Task: estimate the r²SCAN-D4//ωB97X-D3(BJ) result for gaseous BClI2 (name: chlorodiiodoborane) (remark: this method's mean absolute error is over its lab check's limit).
Answer: vertical ionisation energy (VIE) 9.15 eV

Task: estimate the B2GP-PLYP-D3(BJ)//ωB97X-D3(BJ) result for gaseous AlH2(NEtMe2) (name: (ethyldimethylamine)dihydridoaluminium) (remark: not checked against measurements).
Answer: vertical ionisation energy (VIE) 5.95 eV, adiabatic ionisation energy 4.98 eV, adiabatic electron affinity 0.14 eV and anion vertical electron detachment energy (VEDE) 0.65 eV

Task: estimate the PBE0-D3(BJ)//ωB97X-D3(BJ) result for gaseous VS (name: vanadium monosulfide) (remark: not checked against measurements).
Answer: vertical ionisation energy (VIE) 7.70 eV, adiabatic ionisation energy 7.69 eV and vertical electron affinity 1.13 eV

Task: estimate the ωB97M-V//ωB97X-D3(BJ) result for gaseous SbCl3(PH3) (name: trichloro(phosphine)antimony) (remark: not checked against measurements).
Answer: vertical ionisation energy (VIE) 9.84 eV, vertical electron affinity 0.35 eV, adiabatic electron affinity (AEA) with the anion as a loose complex of fragments 1.86 eV and vertical electron detachment energy of the weakly bound anionic fragment complex 3.78 eV

Q: What does B2GP-PLYP-D3(BJ)//ωB97X-D3(BJ) give for gaseous Ir(SiH3)(CO) (name: carbonyl(silyl)iridium) (remark: not checked against measurements)?
A: The vertical ionisation energy (VIE) is 8.46 eV, the adiabatic ionisation potential (AIP) for forming the rearranged cation is 7.82 eV, the vertical electron affinity is 1.24 eV and the anion vertical electron detachment energy (VEDE) is 3.34 eV.

Q: What does CCSD(T)//ωB97X-D3(BJ) give for gaseous GaH3(CO) (name: carbonyltrihydridogallium) (remark: not checked against measurements)?
A: The vertical ionisation energy (VIE) is 10.82 eV, the adiabatic ionisation energy is 9.85 eV, the adiabatic electron affinity is 0.47 eV and the anion vertical electron detachment energy (VEDE) is 1.36 eV.

Task: estimate the B2GP-PLYP-D3(BJ)//ωB97X-D3(BJ) result for gaseous Se(OEt)2 (name: diethoxoselenium) (remark: not checked against measurements).
Answer: vertical ionisation energy (VIE) 8.39 eV, adiabatic ionisation energy 7.94 eV, adiabatic electron affinity 0.81 eV and anion vertical electron detachment energy (VEDE) 2.82 eV

Q: What does ωB97M-V//ωB97X-D3(BJ) give for gaseous Ta(NEt)Br3 (name: tribromo(ethylimido)tantalum) (remark: not checked against measurements)?
A: The vertical ionisation energy (VIE) is 9.59 eV, the adiabatic ionisation energy is 9.09 eV, the vertical electron affinity is 1.12 eV, the adiabatic electron affinity is 1.47 eV and the anion vertical electron detachment energy (VEDE) is 1.94 eV.

Task: estimate the PBE0-D3(BJ)//ωB97X-D3(BJ) result for gaseous Fe(CO)3(OH2) (name: aquatricarbonyliron) (remark: not checked against measurements).
Answer: vertical ionisation energy (VIE) 7.22 eV and vertical electron affinity 0.54 eV

Task: estimate the r²SCAN-D4//ωB97X-D3(BJ) result for gaseous SiClBr (name: bromochlorosilylene) (remark: this method's mean absolute error is over its lab check's limit).
Answer: vertical ionisation energy (VIE) 9.58 eV

Task: estimate the B2GP-PLYP-D3(BJ)//ωB97X-D3(BJ) result for gaseous Zr(iPr)Cl3 (name: trichloro(isopropyl)zirconium) (remark: not checked against measurements).
Answer: vertical ionisation energy (VIE) 9.24 eV, adiabatic ionisation energy 8.46 eV, vertical electron affinity 0.51 eV, adiabatic electron affinity 1.09 eV and anion vertical electron detachment energy (VEDE) 1.65 eV

Task: estimate the PBE0-D3(BJ)//ωB97X-D3(BJ) result for gaseous Ru(CO)4(thf) (name: tetracarbonyl(tetrahydrofuran)ruthenium) (remark: not checked against measurements).
Answer: vertical ionisation energy (VIE) 7.63 eV, adiabatic ionisation energy 6.65 eV, vertical electron affinity 0.37 eV, adiabatic electron affinity (AEA) with the anion as a loose complex of fragments 1.62 eV and vertical electron detachment energy of the weakly bound anionic fragment complex 2.66 eV

Q: What does r²SCAN-D4//ωB97X-D3(BJ) give for gaseous TaO2(OH) (name: hydroxodioxotantalum) (remark: not checked against measurements)?
A: The vertical ionisation energy (VIE) is 10.06 eV, the adiabatic ionisation energy is 9.74 eV, the vertical electron affinity is 2.23 eV, the adiabatic electron affinity is 2.33 eV and the anion vertical electron detachment energy (VEDE) is 2.56 eV.

Task: estimate the PBE0-D3(BJ)//ωB97X-D3(BJ) result for gaseous B(CH2tBu)Cl2 (name: dichloro(neopentyl)borane).
Answer: vertical ionisation energy (VIE) 10.31 eV and adiabatic ionisation energy 9.62 eV

Task: estimate the PBE0-D3(BJ)//ωB97X-D3(BJ) result for gaseous MoCl(NH2) (name: amidochloromolybdenum) (remark: not checked against measurements).
Answer: vertical ionisation energy (VIE) 8.07 eV, adiabatic ionisation energy 7.66 eV and vertical electron affinity 0.62 eV

Task: estimate the B2GP-PLYP-D3(BJ)//ωB97X-D3(BJ) result for gaseous BH(NMe3) (name: hydrido(trimethylamine)boron) (remark: not checked against measurements; a ground state's spin is unsure).
Answer: vertical ionisation energy (VIE) 5.95 eV and adiabatic ionisation energy 5.48 eV

Q: What does ωB97M-V//ωB97X-D3(BJ) give for gaseous Rh(allyl)(CO) (name: (allyl)(carbonyl)rhodium) (remark: not checked against measurements)?
A: The vertical ionisation energy (VIE) is 7.50 eV, the adiabatic ionisation energy is 7.26 eV, the vertical electron affinity is 0.53 eV, the adiabatic electron affinity is 0.78 eV and the anion vertical electron detachment energy (VEDE) is 1.02 eV.

Q: What does PBE0-D3(BJ)//ωB97X-D3(BJ) give for gaseous BrF (name: bromine monofluoride) (remark: not checked against measurements)?
A: The vertical ionisation energy (VIE) is 11.67 eV, the adiabatic ionisation energy is 11.57 eV, the vertical electron affinity is 1.03 eV, the adiabatic electron affinity is 2.45 eV and the anion vertical electron detachment energy (VEDE) is 3.98 eV.

Task: estimate the B2GP-PLYP-D3(BJ)//ωB97X-D3(BJ) result for gaseous SbS2 (name: antimony disulfide) (remark: not checked against measurements).
Answer: vertical ionisation energy (VIE) 9.23 eV, adiabatic ionisation potential (AIP) for forming the rearranged cation 7.47 eV, vertical electron affinity 3.09 eV, adiabatic electron affinity 3.36 eV and anion vertical electron detachment energy (VEDE) 3.52 eV

Task: estimate the ωB97M-V//ωB97X-D3(BJ) result for gaseous RhH(CO)2 (name: dicarbonylhydridorhodium) (remark: not checked against measurements).
Answer: vertical ionisation energy (VIE) 8.15 eV, adiabatic ionisation energy 7.87 eV, vertical electron affinity 0.83 eV, adiabatic electron affinity 1.08 eV and anion vertical electron detachment energy (VEDE) 1.74 eV

Task: estimate the B2GP-PLYP-D3(BJ)//ωB97X-D3(BJ) result for gaseous Ru(EtCp) (name: (ethylcyclopentadienyl)ruthenium).
Answer: vertical ionisation energy (VIE) 5.43 eV

Q: What does PBE0-D3(BJ)//ωB97X-D3(BJ) give for gaseous PdF3 (name: palladium trifluoride) (remark: not checked against measurements; the double hybrid and the other functionals disagree)?
A: The vertical ionisation energy (VIE) is 12.43 eV.

Q: What does ωB97M-V//ωB97X-D3(BJ) give for gaseous GaH3 (name: gallium trihydride)?
A: The vertical ionisation energy (VIE) is 11.28 eV.

Q: What does CCSD(T)//ωB97X-D3(BJ) give for gaseous SiHCl2I (name: dichloroiodosilane)?
A: The vertical ionisation energy (VIE) is 10.12 eV and the adiabatic ionisation energy is 9.76 eV.

Q: What does r²SCAN-D4//ωB97X-D3(BJ) give for gaseous Hdmpd (name: 2,4-dimethyl-1,3-pentadiene) (remark: this method's mean absolute error is over its lab check's limit)?
A: The vertical ionisation energy (VIE) is 8.07 eV.

Q: What does PBE0-D3(BJ)//ωB97X-D3(BJ) give for gaseous ZrF4(NMe3) (name: tetrafluoro(trimethylamine)zirconium) (remark: not checked against measurements)?
A: The vertical ionisation energy (VIE) is 10.46 eV and the adiabatic ionisation energy (cation relaxes to weakly associated fragments) is 8.40 eV.

Task: estimate the PBE0-D3(BJ)//ωB97X-D3(BJ) result for gaseous Ni(OMe) (name: methoxonickel) (remark: not checked against measurements).
Answer: vertical ionisation energy (VIE) 7.88 eV, adiabatic ionisation energy 7.76 eV and vertical electron affinity 1.07 eV

Q: What does CCSD(T)//ωB97X-D3(BJ) give for gaseous Co(CO) (name: carbonylcobalt)?
A: The vertical ionisation energy (VIE) is 7.10 eV and the adiabatic ionisation energy is 6.94 eV.

Q: What does CCSD(T)//ωB97X-D3(BJ) give for gaseous InMe(OiPr) (name: isopropoxo(methyl)indium) (remark: not checked against measurements)?
A: The vertical ionisation energy (VIE) is 7.24 eV, the adiabatic ionisation energy is 6.37 eV, the vertical electron affinity is 1.38 eV, the adiabatic electron affinity is 1.85 eV and the anion vertical electron detachment energy (VEDE) is 2.17 eV.

Task: estimate the ωB97M-V//ωB97X-D3(BJ) result for gaseous Ga(iPr)2 (name: diisopropylgallium) (remark: not checked against measurements).
Answer: vertical ionisation energy (VIE) 6.60 eV, adiabatic ionisation energy 5.65 eV, vertical electron affinity 0.72 eV, adiabatic electron affinity 1.13 eV and anion vertical electron detachment energy (VEDE) 1.37 eV

Q: What does CCSD(T)//ωB97X-D3(BJ) give for gaseous MnCl(CO)2 (name: dicarbonylchloromanganese) (remark: not checked against measurements)?
A: The vertical ionisation energy (VIE) is 7.23 eV, the adiabatic ionisation energy is 6.77 eV and the vertical electron affinity is 1.13 eV.

Task: estimate the r²SCAN-D4//ωB97X-D3(BJ) result for gaseous GeMe2F2 (name: difluorodimethylgermane) (remark: not checked against measurements).
Answer: vertical ionisation energy (VIE) 10.83 eV and adiabatic ionisation energy 10.25 eV